{"compound": "CePdGa6", "space_group": "P4/mmm", "method": "PBEsol", "remark": "doubtful: the average over energy may be far from the value at the Fermi level itself, and can even change the other way", "density of states within about 0.2 eV of the Fermi energy [states/eV per atom]": 0.859}
{"compound": "FeGe3SeSTe2", "space_group": "Pm", "method": "PET-OMat-S (machine-learned potential)", "remark": "not the ground state; without LO-TO splitting", "highest-frequency Γ mode without LO–TO splitting [cm-1]": 258}
{"compound": "AgCu2Al3", "space_group": "P2/m", "system": "sheared by +0.75% between the [100] and [010] axes", "method": "EAM (force field)", "remark": "doubtful: it relaxed to a cell whose proportions differ from the given one's by over 8%", "E_strain [meV per atom]": 0.119, "σ_shear [GPa]": 0.329}
{"compound": "PdNiSn8", "space_group": "C222", "method": "MACE-MPA-0 (machine-learned potential)", "lowest zone-centre optic mode frequency (negative when imaginary) [cm-1]": 41.35}
{"compound": "SnSi7C8", "space_group": "P3m1", "system": "sheared by +4.5% between the [11-20] and [0001] axes", "method": "LDA", "hole effective mass (harmonic mean over directions) [mₑ]": 0.634}
{"compound": "sodium perrhenate (NaReO4)", "space_group": "I4_1/a", "method": "PBEsol", "theoretical band-gap energy [eV]": 3.52}
{"compound": "trigonal selenium", "system": "-0.75% [11-20] uniaxial strain", "observed": "unstrained Se (trigonal, P3121): hole mass = 1.4 m_e (density-of-states)", "method": "r2SCAN+rVV10", "remark": "doubtful: it relaxed to a cell whose proportions differ from the given one's by over 8%", "hole effective mass (harmonic mean over directions) [mₑ]": 0.371, "E_strain [meV per atom]": 0.083, "axial stress under uniaxial loading (tensile positive) [GPa]": -0.093}
{"compound": "HfZr2O6", "space_group": "C2", "method": "revPBE", "remark": "without LO-TO splitting", "highest-frequency Γ mode without LO–TO splitting [cm-1]": 918}
{"compound": "silver sulfide (Ag2S)", "space_group": "Cmcm", "system": "ε_biax = -2.4% in the (100) plane", "observed": "unstrained Ag2S (argentite/acanthite): density = 7.3 g/cm³", "method": "PBEsol", "lattice constant a [angstrom]": 4.738, "unit-cell parameter b [angstrom]": 6.772, "length of lattice vector c [angstrom]": 7.025, "ρ_calc [g/cm^3]": 7.303, "mean nearest-neighbour (NN) spacing [angstrom]": 2.427, "shortest Ag–neighbor distance in the first coordination shell [angstrom]": 2.396}
{"compound": "MgScYO4", "space_group": "Aem2", "system": "pressurized to 6 GPa", "method": "r2SCAN", "theoretical min. direct gap [eV]": 4.175}
{"compound": "TiSnS2Se2", "system": "ultrathin sheet", "method": "HSE03", "remark": "doubtful: this k-mesh is coarse for a metal", "work function φ [eV]": 6.18}
{"compound": "SnSiO4", "space_group": "Cmmm", "system": "+5.4% shear strain between [100] and [001]", "method": "PBE", "theoretical band-gap energy [eV]": 1.77}
{"compound": "CeLaFe2Si2", "space_group": "P4mm", "method": "PET-OMat-S (machine-learned potential)", "formation energy [eV atom⁻¹]": -0.59}
{"compound": "Au4InSb", "space_group": "F-43m", "system": "at 8 GPa", "method": "HSE06", "theoretical band-gap energy [eV]": 0.00}
{"compound": "hexagonal cadmium selenide", "system": "-2% [0001] uniaxial strain", "method": "PBE", "lowest zone-centre optic mode frequency (negative when imaginary) [cm-1]": 35.35}
{"compound": "Au3AgCuIn", "space_group": "P-6m2", "system": "pressurized to 2.5 GPa", "method": "r2SCAN", "density of states within about 0.2 eV of the Fermi energy [states/eV per atom]": 0.267}